DFT results

| compound | symmetry | functional | volume [A^3/atom] |
|---|---|---|---|
| monoclinic O20Sn3Ta7 | Cc | DFT-r2SCAN | 13.1 |
| monoclinic La4O28Rb4ReSbTa6 | Cm | r2SCANh | 15.2 |